First-principles data

half-Heusler ScPtSb, (331) surface plane
functional: r2SCAN meta-GGA
remark: may be polar
E_surf: 1.49 J m⁻²

B2 O9 S2 [C2]
functional: r2SCAN+rVV10
mass density: 2.81 g/cm^3
energy relative to the most stable decomposition products: -56 meV/atom
E_coh: 5.20 eV atom⁻¹

Ba2CaTeO6 [Fm-3m]
functional: r2SCAN+rVV10
mass density: 6.08 g/cm^3
energy relative to the most stable decomposition products: -99 meV/atom
E_coh: 5.34 eV atom⁻¹
lab value: density 6.04 g/cm³ (perovskite-type, X-ray density)

Hf3 N4 Sc1 [Pm-3m], face: (1 1 1)
functional: r2SCAN meta-GGA
E_surf of the energetically most favourable (111) termination: 2.52 J m⁻²
work function of the most stable (111) termination: 1.65 eV

Au3 Ba1 Bi3 [P63/m]
functional: r2SCAN meta-GGA
magnetic moment: 0.00 μB/atom

Pd3 S2 [R32], (10-11) surface plane
functional: RPBE
vacuum work function: 4.72 eV

CrVO4-type VPO4 [Cmcm], (011) surface
functional: r2SCAN+U+rVV10
E_surf: 1.32 J m⁻²

Cu1 H48 Mn8 Na7 Sr8 [Imm2], (11-1) surface plane
functional: r2SCAN meta-GGA
remark: may be polar
E_surf: 0.40 J m⁻²

B1 zirconium nitride
functional: a learned potential, quasi-harmonic to first order, on a structure that the potential relaxed and DFT didn't
mean linear thermal expansivity at 300 K calculated with a machine-learned force field (MLFF): 6.1 ppm/K
average coefficient of linear thermal expansion between 300 and 1000 K from a machine-learned interatomic potential: 7.2 ppm/K
average Grüneisen parameter at 300 K from a machine-learning potential: 1.80
MLIP-predicted isochoric thermal pressure coefficient at 300 K: 4.90 MPa/K
α_a(300 K) from a machine-learned interatomic potential: 6.1 ppm/K
linear thermal expansivity parallel to b at T = 300 K (machine-learned force field): 6.1 ppm/K
lab value: linear thermal expansion coefficient 7.2 10⁻⁶/K (B1 (NaCl)), linear thermal expansion coefficient 7.24 10⁻⁶/K (293 to 1373 K, 4.4% porosity)

N2 Nb1 Sm1 [Pnma], (011) surface plane
functional: r2SCAN meta-GGA
vacuum work function: 2.22 eV

Ba1 O4 Sn3 [P-62c]
functional: r2SCAN meta-GGA
mass density: 5.92 g/cm^3
energy relative to the most stable decomposition products: 29 meV/atom
E_coh: 4.72 eV atom⁻¹

O5 Sn2 Zn1 [Cmcm]
functional: r2SCANh
formation energy: -1.73 eV atom⁻¹